Q: What does r²SCAN+rVV10 give for CsNO2 (space group P21)?
A: The magnetic moment is 0.00 μB per atom.

Q: What does r²SCAN give for MnFeTaO6 (space group P-421m)?
A: The magnetic moment is 0.00 μB per atom.

Q: What does r²SCAN+rVV10 give for Sm3Mg2N5S2 (space group P4/nmm)?
A: The bulk modulus is 49 GPa.

Q: What does r²SCAN give for Cs2TeSe4 (space group Cmcm)?
A: The magnetic moment is 0.00 μB per atom.

Q: What does r²SCAN give for BaCa2Zr2O7 (space group Cmc21)?
A: The volume is 14.4 Å³ per atom.

Task: estimate the r²SCAN result for RbTaF6 (space group Fm-3m).
Answer: volume 26.3 Å³ per atom

Task: estimate the r²SCAN result for Ba(OH)2 (space group Cc).
Answer: computed band gap 5.26 eV

Task: estimate the r²SCAN+D4 result for Ti2Xe3F14 (space group P-1).
Answer: density 3.37 g/cm³